Computed values

the gas-phase reaction Al(N(CH3)2)Cl2 → AlHCl2 + CH3NCH2
functional: RPBE//PBE0-D3(BJ)
remark: not checked against measurements
reaction enthalpy at 298 K: 141.6 kJ/mol